Simulation summary

crystal, symmetry, case, theory, remark, result
a-SiO2 with one OH per six Si and one extra Mo atom, -, "total charge +2, E_F halfway between the band edges, sample mean over cells with the metal at each cell's lowest-energy site", r2SCAN+rVV10 on r2SCAN geometries, not checked against measurements; the glass is a bond-switching model; the glass settled further in some cells, solution energy (against bulk Mo) 4.05 eV; solution energy (against a free Mo atom) -1.94 eV
vanadium aluminum carbide (V2AlC), P63/mmc, Si incorporated on the Al sublattice, PBEsol on r2SCAN geometries, not checked against measurements, solution energy (against bulk Si and bulk Al) -0.21 eV